Computed values

Within DD-r2SCANH with spin-orbit coupling, selenium dioxide (P42/mbc) is found to have a minimum direct energy gap less the fundamental gap with the dielectric-dependent hybrid DD-r²SCANH of 0.25 eV.
Within DD-r2SCANH with spin-orbit coupling, carlfriesite (CaTe3O8) is found to have a minimum direct energy gap less the fundamental gap with the dielectric-dependent hybrid DD-r²SCANH of 0.07 eV.
Within DD-r2SCANH with spin-orbit coupling, HfSnO4 (P2/c) is found to have a minimum direct energy gap less the fundamental gap with the dielectric-dependent hybrid DD-r²SCANH of 0.04 eV.
BiTiNbO6 (Pna21) was studied in DD-r2SCANH with spin-orbit coupling, where its minimum direct energy gap less the fundamental gap with the dielectric-dependent hybrid DD-r²SCANH equals 0.05 eV.
CsTe4 (P21/c) was studied in DD-r2SCANH with spin-orbit coupling, where its minimum direct energy gap less the fundamental gap with the dielectric-dependent hybrid DD-r²SCANH equals 0.00 eV.
Within DD-r2SCANH with spin-orbit coupling, RbSnS3 (P-1) is found to have a minimum direct energy gap less the fundamental gap with the dielectric-dependent hybrid DD-r²SCANH of 0.27 eV.
InGa3O6 (Cm) was studied in DD-r2SCANH with spin-orbit coupling, where its minimum direct energy gap less the fundamental gap with the dielectric-dependent hybrid DD-r²SCANH equals 0.28 eV.
Li2BaSiTe4 (I-42m) was studied in DD-r2SCANH with spin-orbit coupling, where its minimum direct energy gap less the fundamental gap with the dielectric-dependent hybrid DD-r²SCANH equals 0.00 eV.
AlGeTe (R-3m) was studied in DD-r2SCANH with spin-orbit coupling, where its minimum direct energy gap less the fundamental gap with the dielectric-dependent hybrid DD-r²SCANH equals 0.00 eV.
Within DD-r2SCANH with spin-orbit coupling, K3Cd2SbO6 (C2/m) is found to have a minimum direct energy gap less the fundamental gap with the dielectric-dependent hybrid DD-r²SCANH of 0.17 eV.
BaNdGaO4 (P212121) was studied in DD-r2SCANH (remark: 4f levels left out), where its minimum direct energy gap less the fundamental gap with the dielectric-dependent hybrid DD-r²SCANH equals 0.02 eV.
calcite-type indium borate (R-3c) was studied in DD-r2SCANH with spin-orbit coupling, where its minimum direct energy gap less the fundamental gap with the dielectric-dependent hybrid DD-r²SCANH equals 0.50 eV.
Ba2SnS4 (P21/c) was studied in DD-r2SCANH with spin-orbit coupling, where its minimum direct energy gap less the fundamental gap with the dielectric-dependent hybrid DD-r²SCANH equals 0.00 eV.
Within DD-r2SCANH with spin-orbit coupling, BaSn(PO4)2 (C2/m) is found to have a minimum direct energy gap less the fundamental gap with the dielectric-dependent hybrid DD-r²SCANH of 0.19 eV.
Within DD-r2SCANH with spin-orbit coupling, Al2GeS (I-42d) is found to have a minimum direct energy gap less the fundamental gap with the dielectric-dependent hybrid DD-r²SCANH of 0.35 eV.
Sr2Mg3H10 (C2/m) was studied in DD-r2SCANH with spin-orbit coupling, where its minimum direct energy gap less the fundamental gap with the dielectric-dependent hybrid DD-r²SCANH equals 0.31 eV.